First-principles data

[DFT (PBEsol)] ZrPt7Ge2 (I4/mmm): density of states within about 0.2 eV of the Fermi level = 0.268 states/eV per atom, shear modulus (Hill average) = 75.13 GPa, Young's modulus (Hill average) = 202.2 GPa, elastic constant C11 = 306.9 GPa, elastic constant C12 = 192.2 GPa, elastic constant C13 = 176.4 GPa
[HSE06 hybrid DFT] tetragonal Ir2Si2Sr (#129), (100) surface, film thickness 6.2 Å: density of states within about 0.2 eV of the Fermi level = 0.331 states/eV per atom
[AM05] Au2MnZn, slab model of the (110) surface, thickness: approx. 9 Å: density of states within about 0.2 eV of the Fermi level = 0.473 states/eV per atom, spin polarisation near the Fermi level = -23.67 %, largest spin moment on one atom = 4.128 μB
[r2SCAN+rVV10] orthorhombic CoNi5Pd2 (#71), (001) surface, film thickness 22.5 Å: density of states within about 0.2 eV of the Fermi level = 1.011 states/eV per atom, spin polarisation near the Fermi level = -72.42 %, largest spin moment on one atom = 2.054 μB
[HISS+SOC] orthorhombic AgCuLa2 (#31): density of states within about 0.2 eV of the Fermi level = 0.506 states/eV per atom
[MS1] hexagonal AlAuHf (#187), (11-20) surface, film thickness 6.6 Å: density of states within about 0.2 eV of the Fermi level = 0.745 states/eV per atom
[HSE06 hybrid DFT] tetragonal NiRh8 (#139), (001) surface, film thickness 3.8 Å: density of states within about 0.2 eV of the Fermi level = 1.251 states/eV per atom
[BLYP] monoclinic Au2La8Pt (#12), (110) surface, film thickness 5.0 Å: density of states within about 0.2 eV of the Fermi level = 1.412 states/eV per atom
[WC] Hf2Ta3, (001) film, about 9 Å thick ({433} on the underlying cubic axes), with Zr for the outermost Hf: density of states within about 0.2 eV of the Fermi level = 1.192 states/eV per atom
[r2SCAN+SOC] orthorhombic Al3CuPt4 (#69), (100) surface, film thickness 9.9 Å (remark: doubtful): density of states within about 0.2 eV of the Fermi level = 0.381 states/eV per atom
[HSE12s] Ti4Ru5Ga (P4/mmm), (110) surface, 6.5 Å film: density of states within about 0.2 eV of the Fermi level = 0.547 states/eV per atom
[HSE12] tetragonal Au2BiY2 (#127): density of states within about 0.2 eV of the Fermi level = 0.402 states/eV per atom